Crystal & Space group & Method & Single-crystal elastic constant C11 [GPa] & Single-crystal elastic constant C12 [GPa] & Single-crystal elastic constant C13 [GPa] & Single-crystal elastic constant C22 [GPa] & Single-crystal elastic constant C23 [GPa] & Single-crystal elastic constant C33 [GPa] \\
\hline
Ge1 Rh1 Y2 & P2$_1$/m, no. 11 & r2SCAN & 131 & 77.9 & 58.3 & 121 & 85.8 & 114 \\